Simulation summary

| Compound | Symmetry | System | Method | Remark | Result |
|---|---|---|---|---|---|
| NiCu3 | I4/mmm | (100) surface, 7.1 Å film | HISS | doubtful | N(E) within ~0.2 eV of E_F 0.190 states/eV per atom |
| In₂Te | - | (110) slab, t ≈ 12 Å, outermost In atoms replaced with Ag | DFT-LDA | - | N(E) within ~0.2 eV of E_F 0.188 states/eV per atom |
| MoTa₃W₂ | P2/m, No. 10 | (100) surface, thickness t = 11.2 Å | DFT (r2SCAN) | - | N(E) within ~0.2 eV of E_F 0.893 states/eV per atom |
| ZrCo2P2 | I4/mmm | (100) surface, 7.3 Å film | DFT (PBEsol) | - | N(E) within ~0.2 eV of E_F 0.796 states/eV per atom; maximum site-projected spin moment 0.000 μ_B |